First-principles data

Calculations on S on O's site in β-Ga2O3 (C2/m) (threefold (two octahedral Ga neighbors) O site, neutral, averaged over directions) with PBEsol (partly with r2SCAN force constants) + T-matrix and Boltzmann transport (remark: the same calculation in r2SCAN missed its lab check) yield a critical defect concentration for a 10% drop in κ_L at room temperature of 1.6e+20 cm⁻³. Calculations on the point defect H_Sb in AlSb (F-43m, cubic) (q = -2, H displaced from the lattice site on relaxation, similar to a vacancy–interstitial complex, without phonon–carrier scattering) with r2SCAN + T-matrix and Boltzmann transport (remark: this method missed its lab check on dopants that give free carriers; the defect's scattering is probably a little low; rough, as an atom is too loosely held to be harmonic) yield a critical defect concentration for a 10% drop in κ_L at room temperature of 5.3e+17 cm⁻³ and a critical defect concentration for a 50% drop in κ_L at room temperature of 8.2e+18 cm⁻³. With PBEsol (partly with r2SCAN force constants) + T-matrix and Boltzmann transport, we obtain for the point defect Li_Zn in ZnInGaO4 (R3m, rhombohedral) (orientationally averaged, ordered configuration, -1 charge state, without scattering by free carriers) (remark: the same calculation in r2SCAN missed its lab check on dopants that give free carriers; the defect's scattering is probably a little low; the real, disordered material conducts heat much less well) a critical defect concentration for a 10% drop in κ_L at room temperature of 1e+20 cm⁻³. With r2SCAN + T-matrix and Boltzmann transport, we obtain for the point defect Si_As in cubic GaAs (charge state -1, free-carrier scattering neglected) (remark: this method missed its lab check on dopants that give free carriers; the defect's scattering is probably a little low) a critical defect concentration for a 10% drop in κ_L at room temperature of 6e+19 cm⁻³ and a critical defect concentration for a 50% drop in κ_L at room temperature of 9.8e+20 cm⁻³.